Simulation summary

[DFT (PBEsol)] Cu2CoGaSe4 in Fmm2, spins up-up-down: net magnetization = 0.10 μB/atom
[hybrid DFT (HSE06)] Ba2CoCuN2 in Pmmm: net magnetization = 0.00 μB/atom
[DFT (PBEsol)] Fe3Co2Pt4Ni3 in P2/m, No. 10: net magnetization = 1.31 μB/atom
[GAM] CsRbIrCl4Br2 in I-4m2, No. 119, +2.4% biaxial strain in the (001) plane: net magnetization = 0.11 μB/atom
[DFT (PBEsol)] V2IrNi2Si4 in P3m1, No. 156: net magnetization = 0.17 μB/atom
[r2SCAN-L] pyrochlore Lu2V2O7, spins alternating (001) planes: net magnetization = 0.00 μB/atom [experiment: Lu2V2O7 (pyrochlore, Fd-3m): saturation moment per atom = 0.169 μB (4.2 K)]
[hybrid DFT (HSE06)] GdAu2Mg in Fm-3m, No. 225: net magnetization = 1.89 μB/atom
[hybrid DFT (HSE06)] Hf2TiO5 in Cmc21, at 4 GPa: net magnetization = 0.25 μB/atom
[hybrid DFT (HSE06)] Co4PtNi in Pmm2, No. 25: net magnetization = 1.57 μB/atom
[r2SCAN+rVV10] pyrite-type NiF2, spins up-up-down-down: net magnetization = 0.00 μB/atom
[r2SCAN+rVV10] NbFe2 in Fd-3m, No. 227, on the lattice of LuFe2: net magnetization = 1.54 μB/atom
[DFT (PBEsol)] Sc2Ni9Ga in P4/mmm, No. 123, -1.2% biaxial strain in the (001) plane: net magnetization = 0.12 μB/atom
[WC] Sc2CrAuC in Cmmm, No. 65, spins parallel: net magnetization = 0.34 μB/atom
[DFT (r2SCAN)] Sc3Hf3MnTeSe in P-6, No. 174, spins alternating (10-10) planes: net magnetization = 0.00 μB/atom
[v2-sregTM] TaMoCo3Al3 in Pmm2, No. 25: net magnetization = 0.38 μB/atom
[DFT (r2SCAN)] GdCuSi in P63/mmc, No. 194, -4.5% biaxial strain in the (10-10) plane, other dimensions held: net magnetization = 2.37 μB/atom [experiment: unstrained GdCuSi (AlB2 type, P6/mmm): saturation moment per atom = 2.3 μB]